Computed values

Hf3AuN in Pm-3m; rVV10; Poisson's ratio (Hill average): 0.295; longitudinal speed of sound in a polycrystal: 4.418 km/s; transverse speed of sound in a polycrystal: 2.382 km/s; elastic Debye temperature: 305.2 K
cesium rubidium iridium oxide Cs2RbIrO6 in Fm-3m, No. 225; LDA; Poisson's ratio (Hill average): 0.326; longitudinal speed of sound in a polycrystal: 3.774 km/s; transverse speed of sound in a polycrystal: 1.918 km/s; elastic Debye temperature: 245.7 K